DFT results

When amorphous SiO2/largely crystalline HfO2 with a mixed oxide layer of 50% Tm and 50% Y is calculated with r²SCAN (remark: a learned potential made the glass), the threshold shift is -0.305 V, the added thickness is 2.562 Å and the energy per cation from its crystalline oxide is 0.070 eV.
We ran r2SCAN+rVV10 with HSE06 band edges on orthorhombic Si2N2O(110)/trigonal SrMg2N2(10-11) and found that its valence offset (film less substrate) is -0.84 eV and its conduction offset (film less substrate) is 2.87 eV.